Simulation summary

Task: estimate the hybrid DFT (HSE06) result for bixbyite indium oxide (space group Ia-3, #206).
Answer: calculated direct gap Eg^dir 2.63 eV and volumetric mass density 7.07 g cm⁻³
Experiment gives it a band gap of 2.61 eV and a density of 7.18 g/cm³ (cubic, 298 K).

Q: What does hybrid DFT (HSE06) give for LaTl3O6 (space group P21/m, #11)?
A: The calculated direct gap Eg^dir is 1.46 eV.